Calculated properties

Calculations on S on O's site in ZrSiO4 [I41/amd] with r2SCAN meta-GGA yield a shortest S–O bond length, q = +4 of 1.62 Å, a magnitude of the S displacement from its lattice site for defect charge +4 of 1.11 Å, a shortest S–O bond length, q = +2 of 1.69 Å, a magnitude of the S displacement from its lattice site for defect charge +2 of 0.82 Å, a shortest S–Si bond length, q = 0 of 1.99 Å and a magnitude of the S displacement from its lattice site for defect charge 0 of 0.37 Å.

Calculations on the polar Pca2₁ phase of HfO₂ with 12.5 cat.% Y and 6.25 cat.% W (at zero stress, one Hf₂₆Y₄W₂O₆₄ SQS realization, spatially uniform switching, roles of polar and spacer layers exchanged) with r2SCAN meta-GGA (remark: not checked against measurements) yield a total energy change on polarization reversal with the dopant configuration frozen of 4.2 meV per formula unit and a P_sp (half the switching charge along c) of 46.0 μC cm⁻².

Calculations on an O atom (neighbours In at 2.05 Å (which has 4 O), In at 2.06 Å (5 O), In at 2.15 Å (6 O); 3.3 Å from the defect) at an O vacancy (charge +2; the missing O was bonded to 4 In; nearest metals In at 2.3 Å, In at 2.5 Å, In at 2.7 Å, In at 2.8 Å and Zn at 3.1 Å) in indium zinc oxide (amorphous, 1 In per 1 Zn) with r2SCAN meta-GGA (remark: such values missed their lab check; a learned potential made the glass; includes a lasting rearrangement of the glass) yield a C_Q (e²qQ/h) of ¹⁷O of 6.99 MHz and a quadrupole asymmetry parameter η of 0.23.

Calculations on ZrO2 [Pca21] (polar orthorhombic structure, axes b < c < a, in tension along [010], other stresses relaxed) with r2SCAN meta-GGA yield a σ_true at 1% tensile strain of 3.18 GPa, a σ_true at 2.5% tensile strain of 8.09 GPa, a σ_true at 5% tensile strain of 16.4 GPa, a σ_true at 7.5% tensile strain of 24.4 GPa, a σ_true at 10% tensile strain of 31.5 GPa and a σ_true at 12.5% tensile strain of 36.2 GPa.

Calculations on an O atom (bonded to 3 In; 3.49 Å from the defect) at interstitial H (charge -1; as a hydroxyl; nearest metals Ga at 2.4 Å, Ga at 2.5 Å, In at 2.6 Å, In at 2.9 Å and Ga at 3.3 Å) in In-Ga-Zn oxide (amorphous, 3:2:1 metal atomic ratio) with HSE06 on r2SCAN geometries (remark: such values missed their lab check; a learned potential made the glass; metals trap two of the electrons, and in HSE06 such forms are almost never as stable as charge +1) yield a C_Q (e²qQ/h) of ¹⁷O of 6.27 MHz.

With DFT (PBEsol), we obtain for the band of the symmetric C-H stretch of CH3 bonded to Si (3 modes per cell) at the reacting site before the step O-SiMe3* + ZnEt2 → O-ZnEt* + SiMe3Et (earlier: SiMe3(NMe2) binds at O-H and loses NMe2 as HNMe2) on SiO₂(101) (α-cristobalite, 4.9 single silanols/nm²) (cell area 1.6 nm²) (remark: not checked against measurements; rough, from few k-points) an absolute IR intensity A per cell (E ∥ surface, both directions summed) of 6.9 km/mol.

With r2SCAN+rVV10 on rev-vdW-DF2 geometries, we obtain for an ordered monolayer of the sulfonic acid C6H6O3S (R-SO3H → RSO3* + ½ H2, R = phenyl) on clean tantalum (110) surface (remark: not checked against measurements; a small difference, which magnifies errors; at one density or more, a packing with broken molecules is lower, so the layer may not last) a reaction energy ΔE_r per molecule inserted into the monolayer (from 4.35 to 5.21 molecules/nm², negative if downhill) of -0.3 eV.

Calculations on the elementary step SiHCl₃* → SiHCl₂* + Cl* on the Si termination of tetragonal MoSi₂(112) at 12.1 nm⁻² O precoverage (surface cell area 1.24 nm²) with RPBE//rev-vdW-DF2 (remark: the layer has a lower arrangement that the search missed; the surface itself rearranges; may include a further rebuilding of the surface; the barrier may be too low, as DFT didn't follow the whole path) yield an E_TS relative to the gas-phase reactant of 1.77 eV.

Calculations on the band of the N-H stretch of hydrogen-bonded NH2 bonded to Hf and Si (one mode per cell) at the reacting site after the step N-H* + HfI4 → N-HfI3* + HI on β-Si₃N₄(0001) with surface densities of 6.0 nm⁻² for NH₂ and 6.0 nm⁻² for NH (cell area 1.5 nm²) with DFT (PBEsol) (remark: the product may have lower forms) yield an average bond length for the stretching mode of 1.054 Å.

With HISS, we obtain for As on Si's site near the interface of SiO2 on Si(001) (model 3) (1.6 Å deep in the a-SiO₂ layer measured from interface 2, bonded to 4 O) (remark: one site in one model; not converged with the cell's size; the same calculation in HSE06 missed its lab check) a trap energy E_T − E_V for the +1/0 transition, referenced to the Si valence band of 0.69 eV.

With r2SCAN meta-GGA, we obtain for a free-standing 1.08 nm diameter [2-1-10] nanowire of Ni2Al3 [P-3m1] (27 atoms per repeat, as Al16Ni11, 300 K, current along the wire, by projection on atomic spheres) a ballistic conductance projected onto the under-coordinated atoms, normalised to the total of 78.0 %.

With r2SCAN meta-GGA, we obtain for interstitial O near the interfaces of the ZrO₂/SiO₂/Si(001) structure (6.5 Å into the Si from interface 1, the upper (001) face of Si against SiO2, bonded to 2 Si at charge 0) (remark: one site in one model; shallow levels aren't counted) a most stable charge state over the full Si bandgap of 0.00 e.

Calculations on substitutional phosphorus on the oxygen site in β-gallium oxide [C2/m] (O site type: 4 × Ga at mean 2.01 Å, spin polarization 0 μB at q = +5 and 1 μB at q = +4) with DD-r2SCAN (remark: it has rearranged away from the named sites; the same atoms are lower as another defect; one charge is never the lowest (negative U); an unsure charge correction) yield a (5+/4+) level relative to the valence band maximum of 3.50 eV and a (5+/4+) level's depth below the conduction band minimum of 2.04 eV.

Calculations on the gas-phase reaction Sc(Me-amd)3 → Sc(CH3NC(CH3)NCH2)(Me-amd) + HMe-amd (HMe-amd: N,N'-dimethylacetamidine, Me-amd: N,N'-dimethylacetamidinate) with PBE0-D3(BJ) (remark: the same calculation in ωB97M-V missed its lab check on main-group barriers; the saddle lies below the separated products; a bond opens before this saddle, over an unknown barrier) yield a single-step activation entropy at 298 K and 1 bar of -28 J/(mol K).

Calculations on a vacancy of O in α-quartz GeO2 [P3121] (net spin 1 μB at charge +1 and 0 μB at charge 0, in a metastable form at charge 0) with HSE06 + one-dimensional multiphonon theory (remark: one charge is never the lowest (negative U); near or past the s-wave limit, so it only shows fast capture; such values missed their lab check badly, and real capture can be far faster) yield a σ_n (direct multiphonon, 300 K, q = +1) of 2.5e-13 cm², a σ_n (direct multiphonon, 150 K, q = +1) of 2.5e-13 cm², a σ_n (direct multiphonon, 450 K, q = +1) of 2.7e-13 cm², a direct multiphonon electron capture coefficient at 300 K for the defect in charge state +1 of 4.5e-06 cm³/s and an E_σ for electron capture near 300 K, initial charge state q = +1 of 0.00 eV.

Calculations on an O atom (bonded to 2 Ga and 1 Zn; 3.12 Å from the defect) at an O vacancy with one H 2.8 Å away (charge -1; as H on metal; the missing O was bonded to 2 Ga and 1 Zn; the metals nearest to the vacant site are Ga at 1.5 Å, Ga at 1.5 Å, Zn at 2.6 Å, Ga at 3.5 Å and Zn at 3.5 Å) in amorphous Ga-Zn oxide (Ga:Zn = 2:1) with HSE06 on r2SCAN geometries (remark: such values missed their lab check; a learned potential made the glass; metals trap two of the electrons) yield a C_Q (e²qQ/h) of ¹⁷O of 6.85 MHz.

With r2SCAN+rVV10, we obtain for a free-standing (101) slab of polar orthorhombic (Pca21) Hf₀.₅Zr₀.₅O₂ with 8 cation layers (P ∥ c, alternating Hf/Zr planes, 3 NH₃(ads)/37 Å² on each face) (remark: not checked against measurements; it may have no barrier to the lower form; only metastable) an avg. bond length (cation layer no. 1 from the +P surface) of 2.118 Å, an avg. bond length (cation layer no. 2 from the +P surface) of 2.126 Å, an avg. bond length (cation layer no. 3 from the +P surface) of 2.132 Å, an avg. bond length (cation layer no. 4 from the +P surface) of 2.127 Å, an avg. bond length (cation layer no. 5 from the +P surface) of 2.126 Å and an avg. bond length (cation layer no. 6 from the +P surface) of 2.132 Å.

With r2SCAN meta-GGA, we obtain for a Zn atom (with a share of the trapped electrons; neighbours O at 1.94, 1.97 and 2.07 Å; nearest metal Zn at 2.51 Å; 1.54 Å from the defect) at an O vacancy (charge 0; the missing O was bonded to 2 In and 2 Zn; nearest metals Zn at 1.5 Å, Zn at 1.6 Å, In at 2.3 Å, In at 2.6 Å and Zn at 2.9 Å) in indium zinc oxide (amorphous, 1 In per 2 Zn) (remark: such values missed their lab check; a learned potential made the glass; the sign means little, as η is near 1) a nuclear quadrupole coupling constant C_Q of ⁶⁷Zn of 15.1 MHz and a quadrupole asymmetry parameter η of 0.99.

With DD-PBE0 on HSE06 geometries, we obtain for the tungsten-sulfur pair (W_Hf–S_O) in m-hafnium oxide (charge 0, spin 1, on the O site with 3 Hf at a mean 2.08 Å, about C1 symmetry, nucleus: Hf with 7 O at 2.04 to 2.25 Å, 3.34 Å from the atom with the most spin) (remark: hardly checked against measurements for such a metal; the isotropic part lacks core polarization) a ¹⁷⁷Hf Fermi contact hyperfine interaction of 8.93 MHz and a ¹⁷⁷Hf anisotropic hyperfine parameter b (A∥ = a + 2b) of -0.26 MHz.

Calculations on the hydrogen-magnesium pair (Hᵢ–Mg_Ga) in zinc blende gallium phosphide (spin-1/2 center with charge -1, near-Cs symmetry) with r2SCAN on HSE06 geometries (remark: this charge is never the stable one) yield an integrated spin density summed over all Ga sites of 0.36 electrons, an integrated spin density summed over all H sites of 0.21 electrons, an integrated spin density summed over all Mg sites of 0.03 electrons and an integrated spin density summed over all P sites of 0.40 electrons.

Calculations on an N atom (bonded to 3 Ga at 1.85 to 1.86 Å; 0.0 Å from the defect's centre; 1.1 Å into the GaN from the interface at the N face (000-1) of GaN) at an N dangling bond (backed by three Ga) (charge -1; 1.1 Å into the GaN from the interface at the N face (000-1) of GaN) in a stack of HfO₂ layer on the (0001) surface of GaN with PBEsol ΔSCF on HSE06 geometries (remark: atoms' shifts narrowly missed their lab check; one small model of the interface) yield a ΔBE(N 1s) vs. the interior average of defect-free GaN of -1.65 eV, a N 1s initial-state shift with respect to the average binding energy in the interior of the GaN without the defect of -1.61 eV and a final-state contribution to the N 1s binding-energy shift relative to the mean line inside defect-free GaN of -0.04 eV.

With r2SCAN+rVV10, we obtain for Si(OEt)4 adsorbed on bare θ-TaN(0001), ending in Ta (coverage 1.12 per nm², reacted: split into SiC6H15O3 (on Ta) and C2H5O (on Ta), 1 Si-O bond opened) (remark: this method missed its lab check; the surface is metastable, as it has a lower form; other products may be lower) a reaction energy for chemisorption from the gas, with reaction at the surface (negative = exothermic) of -5.00 eV.

Calculations on Sb on Sn's site next to a vacancy of O in rutile SnO2 [P42/mnm] (in its lowest form at each charge) with HSE06 hybrid DFT (remark: the pair may not be bound; not checked against measurements) yield a change in defect formation energy at -1.5% volumetric strain under hydrostatic deformation, charge state +3, Fermi level at the VBM of 14 meV, a change in defect formation energy at +1.5% volumetric strain under hydrostatic deformation, charge state +3, Fermi level at the VBM of -30 meV, a formation enthalpy change of the defect in charge state +3 with -2% equibiaxial strain in the (001) plane, Fermi energy at the valence-band edge of -96 meV, a formation enthalpy change of the defect in charge state +3 with +2% equibiaxial strain in the (001) plane, Fermi energy at the valence-band edge of -52 meV, a ΔE^f (q = +3, E_F = E_v, σ ∥ [100], ε = -1%) of -13 meV and a ΔE^f (q = +3, E_F = E_v, σ ∥ [100], ε = +1%) of -6 meV.

Calculations on an O atom (bonded to 4 In; 3.81 Å from the defect) at interstitial H (charge +1; as a hydroxyl; nearest metals In at 2.6 Å, In at 2.7 Å, In at 2.8 Å, In at 2.9 Å and In at 3.0 Å) in indium zinc oxide (amorphous, 2 In per 1 Zn) with r2SCAN meta-GGA (remark: such values missed their lab check; a learned potential made the glass; the sign means little, as η is near 1) yield a C_Q (e²qQ/h) of ¹⁷O of 2.39 MHz and a quadrupole asymmetry parameter η of 0.95.

Calculations on CH₃OH* → CH₂OH* + H* on acac-precovered Ru(10-15) (1.8 acac/nm²) (1.69 nm² cell, acac: acetylacetonate) with rev-vdW-DF2 (remark: not checked against measurements) yield a ΔE_rxn (species adsorbed separately) of -0.13 eV.

With HSE06 at r2SCAN's lattice, we obtain for the sulfur-nitrogen pair (S_P–N_P) in cubic indium phosphide [F-43m] (charge +1, Cs symmetry, local vibrational mode: the 3rd highest of 3) a harmonic mode frequency ω (64-site supercell, Brillouin zone sampled at one point) of 429 1/cm.

Calculations on the reaction AlCpI2* → AlCpI* + I* on Al-terminated D023-ZrAl3(110) with rev-vdW-DF2 (remark: this method puts whole depositions too far uphill) yield a ΔE_rxn (species adsorbed separately) of -0.29 eV.

With r2SCAN with a full core hole, we obtain for an O atom (neighbours Ga at 1.85 Å (which has 4 O), Zn at 1.98 Å (4 O), In at 2.17 Å (6 O)) in InGaZnO₄ (amorphous, low density, 5.24 g/cm³) (sample 8, generated by quenching, no defect introduced, smeared by 1 eV, energy axis anchored to the peak position measured for ZnO) (remark: not checked against measurements; a learned potential made the glass) a X-ray absorption cross section at the single peak of the oxygen K edge of 1.19 Mb.

With r2SCAN with half a core hole, we obtain for an O atom (neighbours Ga at 1.87 Å (which has 5 O), Ga at 1.88 Å (4 O), In at 2.14 Å (6 O)) in amorphous In-Ga oxide (In:Ga = 1:2) (defect-free, quenched sample 2, 1 eV broadening, energy scale calibrated to ZnO's measured peak) (remark: not checked against measurements; a learned potential made the glass) a σ_peak (O K-edge absorption, 1st of 3 peaks) of 0.98 Mb, a X-ray absorption cross-section σ at the 2nd of 3 O K-edge peaks of 1.31 Mb and a peak absorption cross section σ_peak at the oxygen K edge (3rd peak out of 3) of 0.66 Mb.

Calculations on an isolated In adatom at the B-type step (triangular microfacet) on Ir(111) with transition-state theory on RPBE with r2SCAN+rVV10's prefactor (remark: the same calculation in r2SCAN+rVV10 missed its lab check on barriers; only a scale, as the barrier is under 3 kT) yield an adatom jump rate per path on the terrace at 25 °C of 2.4e+11 s⁻¹, an adatom jump rate per path on the terrace at 100 °C of 3.3e+11 s⁻¹, an adatom jump rate per path on the terrace at 250 °C of 4.8e+11 s⁻¹ and an adatom jump rate per path on the terrace at 400 °C of 5.9e+11 s⁻¹.

With HSE06 hybrid DFT, we obtain for a Ga vacancy near the buried interface between amorphous Al₂O₃ (top) and amorphous InGaZnO₄ (bottom) (a-InGaZnO₄ side of interface 1, d = 2.2 Å) (remark: one site in one model; the glass itself may hold the carrier; an unsure charge correction; this method missed its lab check) an ε(-1/-3) − E_VBM, a-InGaZnO₄ of 1.91 eV.

With r2SCAN+rVV10, we obtain for the reaction H* + H* → H2(g) (recombinative desorption) at two bonded surface atoms (Ga-H and N-H) on otherwise clean GaN(10-10) surface with a lone Si atom in the nearest same-kind top site that isn't bonded to the site (1.32 nm² surface cell) (remark: this method missed its lab check on barriers) an E_act of 2.47 eV and an E_a,rev (from adsorbed products) of 0.71 eV.